Simulation summary

formula  space group  system  theory  result
Hf₂N₂Se  P3̄m1  at 300 K  r2SCAN  frequency below which heat is carried (50%) 99 cm-1; frequency below which heat is carried (90%) 175 cm-1
PuBr3-type neodymium(III) bromide  -  conduction electrons  HSE06  Seebeck coefficient at 600 K (doping 1e+18 per cm³) -587 μV/K; Seebeck coefficient at 600 K (doping 1e+19 per cm³) -390 μV/K; Seebeck coefficient at 600 K (doping 1e+20 per cm³) -200 μV/K; Seebeck coefficient at 600 K (doping 1e+21 per cm³) -67 μV/K
Al₂Mn  Cmcm  -  PBEsol  phonon-limited resistivity at 300 K 45.0 μΩ cm
CuLiO₂  C2/m  -  r2SCAN  highest phonon frequency 727 cm-1; highest longitudinal phonon frequency at gamma 727 cm-1; mean phonon frequency 374 cm-1; Debye temperature of the mean phonon frequency 717 K; widest phonon gap 15 cm-1; zero point energy 69.5 meV/atom